HSE06@PBE run on Al4As3F3 (010) surface (Cm, monoclinic), d_slab = 4.0 Å finished: EA = 3.25 eV
PBEsol run on CdGeO3 (R-3c), (11-20) surface, 5.3 Å film finished: EA = 5.02 eV